First-principles data

formula & symmetry & case & theory & result \\
\hline
hexagonal TiWSe₂Te₂ & P-6m2 & neutral F interstitial defect, 24 atoms/cell & r²SCAN+rVV10 & density of states within about 0.4 eV of the Fermi level 0.418 states/eV per atom \\
Heusler Ni₂MnSb & - & Pd-for-Ni substitution, substitution level 1/16 & PBEsol & density of states within about 0.4 eV of the Fermi level 0.569 states/eV per atom; spin polarisation near the Fermi level -12.37 %; net spin moment of the cell 31.03 μB; largest spin moment on one atom 3.518 μB \\
alpha-SnO & P4/nmm & Sb-for-Sn substitution, 6.25% Sb doping, +0.5% biaxial strain in the (001) plane & PBE+D3(BJ) & density of states within about 0.4 eV of the Fermi level 0.068 states/eV per atom \\
TaHfTe₄ & - & two-dimensional crystal & PBEsol & density of states within about 0.4 eV of the Fermi level 0.479 states/eV per atom \\
tetragonal NiCo₂Fe₃ & P4/mmm & ε_biaxial = -3%, strain plane (001) & revPBE & density of states within about 0.4 eV of the Fermi level 0.957 states/eV per atom; spin polarisation near the Fermi level -69.43 %; largest spin moment on one atom 2.805 μB \\
HfZr2Ni3Al3 & Amm2 & - & PBEsol & density of states within about 0.4 eV of the Fermi level 0.542 states/eV per atom; energy of mixing from ZrNiAl and HfNiAl in the P-62m structure 0.256 meV/atom \\
fluorite-type NiSi₂ & - & As-for-Si substitution, substitution level 1/16 & LDA & density of states within about 0.4 eV of the Fermi level 0.283 states/eV per atom \\
Sn2Si6C7Ge & P3m1 & - & PBE & density of states within about 0.4 eV of the Fermi level 0.112 states/eV per atom \\